{"formula": "CuCdAlTe3", "sg": "Cm", "case": "(010) surface, 4.3 Å film", "xc": "PBEsol", "calculated smallest valence-to-conduction band gap at the same k-point [eV]": 1.603}